First-principles data

Task: estimate the optB88-vdW result for cubic AlAs.
Answer: computed minimum direct band gap 1.84 eV
In experiments on it, the smallest direct gap is 2.95 eV (cubic).